Computed values

Compound, Space group, Case, experiment, Functional, Remark, Result
Bi6O8S, R-3, -, -, r²SCAN, doubtful: it includes the strain energy of another functional's geometry, ΔE_f -1.19 eV/atom
C6H9N3S2, P21, -, -, DFT-LDA, doubtful: it includes the strain energy of another functional's geometry, ΔE_f -0.21 eV/atom
K2HgF6, Fm-3m, -, -, r²SCAN, -, density 4.528 g cm⁻³; avg. NN distance r_NN 2.278 Å; lattice constant a 8.321 Å; mean distance between the potassium site and the 12 closest atoms 2.942 Å
Sr2VSe4, I4/mmm, -, -, DFT-LDA, -, total magnetic moment per atom 0.16 Bohr magnetons per atom
Nb2MoGe2, P4/mbm, -, -, GGA-PBEsol, -, "near-Fermi-level density of states (DOS, window half-width ≈ 0.2 eV) 0.637 states/eV per atom; arithmetic mean of the Voigt and Reuss shear moduli 104.5 GPa; VRH Young's modulus 267.4 GPa; C11 331.8 GPa; C12 154.1 GPa; C13 145.3 GPa"
TaVIr10, Imm2, +1.2% biaxial strain in the (001) plane, -, PET-OMat-S (machine-learned potential), -, E_strained − E_unstrained 7.633 meV/atom; average in-plane stress (tensile positive) 6.862 GPa
Sc4FePd2Zn, R-3m, -, -, r2SCAN+rVV10, -, "near-Fermi-level density of states (DOS, window half-width ≈ 0.2 eV) 0.554 states/eV per atom"
wurtzite ZnSe, P63mc, initialized in the wurtzite phase, "ZnSe (α, F-43m): formation enthalpy = -157.8 kJ/mol (298.15 K, second-law evaluation, uncertainty 13, torsion-effusion vapour pressure)", MS2, doubtful: it includes the strain energy of another functional's geometry, ΔE_f -0.65 eV/atom